First-principles data

rVV10 gives a V(O)^0 center (next to 1 Mg and 3 Sn) in ZnSn2Mg3O6 (space group No. 6) (24-site supercell, all Δμ = 0 relative to the elemental phases) a ΔEf of 4.1 eV. HSE gives Ti9MnGe7 (space group P-31m) (far pair) a density of states N(E) averaged over approximately EF ± 0.4 eV of 0.435 states/eV per atom, a spin polarization near the Fermi level of -4.20 %, a net magnetic moment of the simulation cell (spin only) of 5.33 μB and a maximum local spin moment of 3.861 μB. GGA-PBEsol gives Se substituting for S in AgHS (space group C2/m) (1 in 16) a calculated maximum bandgap in the neighbourhood of the Fermi energy of 0.397 eV and a calculated energy of the lowest unoccupied state relative to the highest occupied state of 0.397 eV. GGA-PBEsol gives a (001) slab of dibarium silicide (space group No. 62) (19.9 Å thin film) a surface formation energy of 0.5 J/m^2.